First-principles data

Q: What does PBEsol on HSE06 geometries give for interstitial F next to interstitial H in monoclinic ZrO2 (space group P21/c) (charge +1, spin 1/2, about C1 symmetry, nucleus: Zr with 7 O at 2.05 to 2.28 Å, 4.29 Å from the atom with the most spin)?
A: The quadrupole interaction constant eQV_zz/h for zirconium-91 is -27.2 MHz and the atomic spin population (Voronoi partitioning) is 0.007 electrons.